DFT results

DFT-LDA run on RbNbI6 (No. 148) (remark: doubtful) finished: harmonic mean of the directional hole effective masses = 0.382 mₑ
MACE-MPA-0 (machine-learned potential) run on Ru4Rh3Ni (11-20) surface (No. 187), 4.0 Å thick layer finished: surface energy γ = 2.71 J/m^2